First-principles data

HISS predicts that a Si dangling bond (backed by two N and one O) with added S near the interface of SiO2 on Si3N4 (0.7 angstroms inside the Si3N4 (amorphous) from interface 2) (remark: one site in one model; a lower structure may be missing; the same calculation in HSE06 missed its lab check) has an ε(0/-1) − E_VBM, a-Si3N4 of 2.37 eV.